DFT results

| Compound | Space group | System | Theory | Calculated band gap [eV] | expt. |
|---|---|---|---|---|---|
| alpha-TeI | P-1 | - | hybrid DFT (HSE06) | 1.4 | band gap 1.3 eV (α, single crystal, electrical conductivity vs temperature) |
| CsTaS₃ | P6₃mc, no. 186 | - | hybrid DFT (HSE06) | 1.1 | - |
| Ba3ONBr | P3m1 | - | hybrid DFT (HSE06) | 1.9 | - |
| Na₂ZnGeSe₄ | I4̄, no. 82 | - | hybrid DFT (HSE06) | 2.6 | - |
| Sr₂UN₃F | P2₁/c, no. 14 | ISPIN = 1 | DFT (r2SCAN) | 1.2 | - |
| tantalum oxide phosphate | Pna2₁, no. 33 | - | DFT (r2SCAN) | 3.7 | - |
| Li₂CaTeI₂ | I4/mmm, no. 139 | start: r²SCAN | GW (G0W0 from r²SCAN) | 4.3 | - |
| NaNbWO6 | R3 | - | hybrid DFT (HSE06) | 3.8 | - |
| Li₂CdS₂ | P3̄m1, no. 164 | - | hybrid DFT (HSE06) | 3.6 | - |
| copper monobromide | Cmcm, no. 63 | - | r²SCAN+rVV10 | 1.4 | CuBr (F-43m): band gap 3.08 eV |
| CsRaF₃ | R3c, no. 161 | - | hybrid DFT (HSE06) | 7.0 | - |
| HgZnCl₄ | I4̄, no. 82 | - | DD-r²SCANH with spin-orbit coupling | 5.2 | - |